Simulation summary

Crystal  Case  Functional  Remark  Initial-state ΔBE(Zn 1s) vs. the Zn mean in the defect-free film [eV]  Initial-state Zn 1s core-level shift (CLS) from the same atom's binding energy in the pristine structure [eV]
a-InGaZnO4 (cooling rate 270 K/ps)  Zn atom (bonded to 5 O; to 4 O without the defect; 2.40 Å from the defect) at interstitial H (charge -1; as a hydroxyl; nearest metals Zn at 2.4 Å, Zn at 2.5 Å, In at 2.7 Å, In at 2.8 Å and Ga at 3.2 Å)  r2SCAN  not checked against measurements; a learned potential made the glass; metals trap two of the electrons, and in HSE06 such forms are almost never as stable as charge +1; without the cell's charged background, about 0.2 eV higher per unit of positive charge; with the core hole its sign may differ  -0.38  -0.36